Calculations on Sr5LuO12 (P1, no. 1) (middle pair) with DFT (PBEsol) yield a shortest Lu–Lu distance of 3.660 angstrom.